DFT results

With r2SCAN molecular dynamics, we obtain for one impact of a neutral 25 eV Ar atom on bare amorphous InGaZnO$_4$ (incident along the normal, aimed at a point 0.1 Å from the middle of the widest gap between the top atoms, on a line that passes 1.13 Å from O 1.8 Å below the top and 1.83 Å from Zn 2.4 Å below the top, slab at 0 K, depths below the host's highest atom, negative above it) (remark: one trajectory, not a mean; a learned potential made the glass) a r(projectile–nearest atom) at t = 393.3 fs of 3.51 angstrom.
With r2SCAN molecular dynamics, we obtain for one impact of a neutral 25 eV Kr atom on amorphous SiO$_2$ with 1.4 free OH groups per nm² (incident along the normal, on a line that passes 0.34 Å from O 0.6 Å below the top and 1.46 Å from Si 1.2 Å below the top, slab at 0 K, depths below the host's highest atom, negative above it) (remark: one trajectory, not a mean; a learned potential made the glass) a r(projectile–nearest atom) at t = 1.3 fs of 3.46 angstrom, a r(projectile–nearest atom) at t = 10.3 fs of 2.79 angstrom, a r(projectile–nearest atom) at t = 19.3 fs of 2.17 angstrom, a r(projectile–nearest atom) at t = 28.3 fs of 1.90 angstrom, a r(projectile–nearest atom) at t = 29.8 fs of 1.92 angstrom and a r(projectile–nearest atom) at t = 43.2 fs of 2.10 angstrom.
Calculations on one impact of a neutral 50 eV Ar atom on Si(100)-(2×1):Br with one Br per dimer Si atom (incident at 55° from the normal, on a line that passes 1.80 Å from Br 2.1 Å above the top and 1.84 Å from Br 2.1 Å above the top, slab at 0 K, depths below the host's highest atom, negative above it) with r2SCAN molecular dynamics (remark: one trajectory, not a mean) yield a r(projectile–nearest atom) at t = 0.8 fs of 3.91 angstrom, a r(projectile–nearest atom) at t = 5 fs of 3.68 angstrom, a r(projectile–nearest atom) at t = 9.2 fs of 3.55 angstrom, a r(projectile–nearest atom) at t = 13.4 fs of 3.54 angstrom, a r(projectile–nearest atom) at t = 17.6 fs of 3.20 angstrom and a r(projectile–nearest atom) at t = 21.8 fs of 2.71 angstrom.
With r2SCAN molecular dynamics, we obtain for one impact of a neutral 25 eV Ne atom on bare (0001) surface of β-Si$_3$N$_4$ in a reconstructed form (incident along the normal, aimed at a point 0.1 Å from the highest Si atom, on a line that passes 0.10 Å from Si 0.6 Å below the top and 1.66 Å from N at the top, slab at 0 K, depths below the host's highest atom, negative above it) (remark: one trajectory, not a mean) a r(projectile–nearest atom) at t = 0.8 fs of 3.15 angstrom, a r(projectile–nearest atom) at t = 5 fs of 2.62 angstrom, a r(projectile–nearest atom) at t = 9.3 fs of 1.99 angstrom, a r(projectile–nearest atom) at t = 13.5 fs of 1.39 angstrom, a r(projectile–nearest atom) at t = 17.2 fs of 1.13 angstrom and a r(projectile–nearest atom) at t = 25.2 fs of 1.92 angstrom.